Calculated properties

Within r2SCAN, In2Ir3CoZr2 [C222, #21] (+2% (010) biaxial strain) (remark: without LO-TO splitting) is found to have a highest zone-center phonon of 240 cm⁻¹.
Within PET-OMat-S (machine-learned potential), AlGa5PN5 [P3m1, #156] is found to have a bulk modulus of 141 GPa.